In$_{2}$Rh (Fm$\bar{3}$m) by r2SCAN meta-GGA → density of states within about 0.4 eV of the Fermi energy 0.481 states/eV per atom
Co$_{4}$VLu (F$\bar{4}$3m) by DFT (PBEsol) (remark: doubtful) → density of states within about 0.4 eV of the Fermi energy 1.518 states/eV per atom, DOS spin polarization near E$_{F}$ -36.94 %, largest atomic spin magnetic moment 1.105 μ_B
HfCaSb$_{2}$ (R$\bar{3}$m) by r2SCAN meta-GGA → density of states within about 0.4 eV of the Fermi energy 0.198 states/eV per atom
AuCuS$_{2}$F$_{2}$ (P2/m), 1:1 superlattice by SCAN+rVV10 → density of states within about 0.4 eV of the Fermi energy 0.517 states/eV per atom